{"compound": "ThAlGeSi", "space_group": "Cmcm, no. 63", "method": "r²SCAN", "heat of formation [eV/atom]": -0.43}
{"compound": "LiHfS2", "space_group": "R3m, no. 160", "method": "GGA-PBEsol", "heat of formation [eV/atom]": -1.58}
{"compound": "TlTh2Te6", "space_group": "Immm", "method": "r2SCAN+rVV10", "heat of formation [eV/atom]": -1.09}
{"compound": "YAuAs", "space_group": "P63/mmc", "method": "r²SCAN", "heat of formation [eV/atom]": -1.06}